Computed values

Q: What does HSE06 hybrid DFT give for K2CdZnF6 (Fm-3m)?
A: The calculated lowest direct band-gap energy E_dir is 5.565 eV.